Computed values

formula; space group; method; remark; formation energy per atom [eV per atom]
Ba2BiTaO6; Pmm2; vdW-DF-C09; doubtful: it includes the strain energy of another functional's geometry; -2.69
GaIn2BN4; Pm; DFT-PBEsol; -; -0.19